{"compound": "CaWF6", "space_group": "R-3", "method": "HSE06 hybrid DFT", "max. abs. magnetic moment per W atom (within atomic spheres) [μ_B]": 0.96}
{"compound": "TlLuS2", "space_group": "R-3m", "method": "r2SCAN meta-GGA", "average net Bader charge per Tl atom [e]": 0.62, "average net Bader charge per Lu atom [e]": 1.99, "average net Bader charge per S atom [e]": -1.31}
{"compound": "HfCu6Al", "space_group": "Pmm2", "method": "r2SCAN meta-GGA", "ħω_p [eV]": 4.06, "Fermi-surface rms average of v_F [×10⁵ m/s]": 4.70, "ρ_0λ product [×10⁻¹⁶ Ω m²]": 15.5, "lowest Drude plasma frequency [eV]": 3.59, "Drude plasma energy (maximum over directions) [eV]": 4.30, "electrical resistivity times electron mean free path (ρ·λ) for transport along the best axis [×10⁻¹⁶ Ω m²]": 13.5}
{"compound": "BaSb2F12", "space_group": "P-1", "method": "r2SCAN+rVV10 shifted to the HSE06 gap", "refractive index for 589 nm light polarised at an angle of 44° to the b-axis": 1.50, "index of refraction at 23° to the a-axis for a wavelength of 589 nm": 1.50, "index of refraction at 589 nm for light polarized 31° from the c-axis": 1.51}